Formula  Symmetry  System  Method  Remark  Result
Sr2Au2Al  Fdd2  (100) surface, 5.4 Å film  DFT (LDA)  -  near-Fermi-level density of states (DOS, window half-width ≈ 0.2 eV) 0.801 states/eV per atom
In5ZnMg4  P-1  neutral Mg(i) defect, 30 atoms/cell  DFT (LDA)  doubtful: a label or description may not fit the structure that was computed  near-Fermi-level density of states (DOS, window half-width ≈ 0.4 eV) 0.376 states/eV per atom
L12 Fe3Ni  Pm-3m  (111) surface, 6.0 Å film  optB86b-vdW  doubtful: it includes the strain energy of another functional's geometry  surface energy γ 2.57 J m-2
MnPt3O8  -  Sb substituting for Pt in a sheet, 1 in 9  HISS  doubtful: the cell may not be fully relaxed  computed largest E_g near the Fermi energy 1.236 eV; computed gap between the highest occupied and lowest unoccupied levels 1.236 eV; largest on-site spin moment 3.487 Bohr magnetons
Al3Pd2Ba  P6/mmm  Ag(Pd) defect, 1 of 12 replaced  HISS  -  near-Fermi-level density of states (DOS, window half-width ≈ 0.4 eV) 0.494 states/eV per atom
Mo3W3TaN7  Cm  neutral Vac(W) defect (site 1 of 3), 42 atoms/cell  DFT-r2SCAN  -  near-Fermi-level density of states (DOS, window half-width ≈ 0.4 eV) 0.390 states/eV per atom
MgPbS2  C2/m  (100) surface, 14.0 Å film  DFT-PBEsol  -  computed direct gap E_g,dir 1.397 eV
BaPdZnSb2  P4/nmm  -  DFT-HSE06  doubtful: it includes the strain energy of another functional's geometry  E_f -0.81 eV per atom
Hf8C3N4  C2/m  Zr(Hf) defect (next to 1 C and 4 N), 1 of 16 replaced  rMS-RPBEl  -  near-Fermi-level density of states (DOS, window half-width ≈ 0.4 eV) 0.237 states/eV per atom
gallium monoxide (GaO)  P4_12_12  (001) surface, t_film = 6.7 Å  DFT-r2SCAN  -  work function φ 5.69 eV
GaCu2Ca2  -  (100) film, ~8 Å thick, outermost Ca replaced by Ba  DFT-HSE06  -  near-Fermi-level density of states (DOS, window half-width ≈ 0.2 eV) 0.504 states/eV per atom
VMn2S4  C2/m  (001) surface, t_film = 10.4 Å  DFT-PBEsol  -  surface energy γ 1.49 J m-2
Ga4B4P5TeSb2  P1  near configuration  DFT-HSE06  -  computed gap between the highest occupied and lowest unoccupied levels 0.000 eV
CoCr8  I4/mmm  -  MEAM (force field)  -  single-crystal elastic constant C44 106.9 GPa; Poisson's ratio (Voigt–Reuss–Hill average) 0.266; polycrystalline P-wave velocity 6.610 km/s; transverse elastic wave velocity in the polycrystal 3.730 km/s; θ_D from elastic constants 543.5 K
SnSi3  Pm  Pb(Sn) defect (site 3 of 3), 1 of 6 replaced  DFT-PBEsol  -  substitution energy E_sub 0.68 eV
VW3S4Se4  Cm  neutral Va(W) defect (site 1 of 3), 24 atoms/cell  rev-vdW-DF2  -  near-Fermi-level density of states (DOS, window half-width ≈ 0.4 eV) 0.448 states/eV per atom
thortveitite (scandium disilicate)  -  Cr(Sc) defect, 1 of 8 replaced  SOGGA11  -  M_tot per cell 3 Bohr magnetons; largest on-site spin moment 2.794 Bohr magnetons
Sr3ScFe2O9  P-3m1  Ba substituting for Sr (site 2 of 2), 1 in 9  DFT-r2SCAN  -  near-Fermi-level density of states (DOS, window half-width ≈ 0.4 eV) 0.154 states/eV per atom; M_tot per cell 21 Bohr magnetons; largest on-site spin moment 3.030 Bohr magnetons
Ga2AlPSb2  I-4m2  neutral Ga-on-Sb antisite, 30-atom cell  DD-PBE0  doubtful  M_tot per cell 0.500 Bohr magnetons; largest on-site spin moment 0.061 Bohr magnetons
HfTa2N  P4/nmm  (100) surface, 6.5 Å film  DFT-r2SCAN  -  work function φ 3.81 eV
CaBaAs2  P-6m2  (11-20) surface, t_film = 9.4 Å  DFT-HSE06  -  surface energy γ 0.77 J m-2
TaMn2S6  C2/m  neutral H interstitial, 27-atom cell  rVV10  -  near-Fermi-level density of states (DOS, window half-width ≈ 0.4 eV) 0.370 states/eV per atom; spin polarisation of the electronic states near the Fermi level -69.76 %; M_tot per cell 14.39 Bohr magnetons; largest on-site spin moment 2.524 Bohr magnetons
PtPdFe4B4  P4/m  -  WC  -  near-Fermi-level density of states (DOS, window half-width ≈ 0.4 eV) 0.732 states/eV per atom; spin polarisation of the electronic states near the Fermi level -29.82 %; largest on-site spin moment 2.028 Bohr magnetons
dicobalt germanide (Co2Ge)  P4/nmm  (001) surface, t_film = 11.7 Å  r2SCAN+rVV10  -  surface energy γ 1.43 J m-2
MgBa2H6  Fm-3m  -  DFT-HSE06  -  computed largest E_g near the Fermi energy 3.349 eV; computed gap between the highest occupied and lowest unoccupied levels 3.349 eV
MoVTaC2  R3m  (11-20) surface, t_film = 4.5 Å  DFT-r2SCAN  -  ⟨d_NN⟩ 2.007 angstrom; geometric slab thickness excluding atomic radii 3.075 angstrom; shortest interatomic distance d_min 1.944 angstrom
FeMg3O4  Pm-3m  -  SevenNet-l3i5 (machine-learned potential)  -  cell volume per atom 9.8 A^3/atom
HfNb3V2N6  P3m1  Pb substituting for Hf, 1 in 4  DFT-r2SCAN  -  unit-cell parameter a 2.943 angstrom; unit-cell parameter c 16.43 angstrom; mean distance between the dopant and its 6 nearest neighbours 2.399 angstrom; volume change per atom 1.420 %
SnAlZn2Ba  I4mm  (100) surface, t_film = 11.5 Å  rMS-RPBEl  -  work function φ 3.32 eV
AlNiCoNb  F-43m  (110) surface, t_film = 8.3 Å  DFT-HSE06  -  computed VBM–CBM gap 0.00 eV
AuKRbP  Amm2  -  evGW@r2SCAN  -  computed largest E_g near the Fermi energy 1.729 eV; computed gap between the highest occupied and lowest unoccupied levels 1.729 eV
lithium aluminum molybdate (LiAlMo2O8)  P-1  -  DFT-PBEsol  -  computed largest E_g near the Fermi energy 3.611 eV; computed gap between the highest occupied and lowest unoccupied levels 3.611 eV